First-principles data

GFN1-xTB (tight binding) gives monoclinic Si5GeN8 [No. 6] (-2.4% biaxial strain parallel to (100)) a hole effective mass (harmonic mean over directions) of 1.843 m₀, an E(ε) − E(0) of 14.12 meV atom⁻¹ and a mean in-plane stress σ_∥ (positive = tensile) of -8.324 GPa.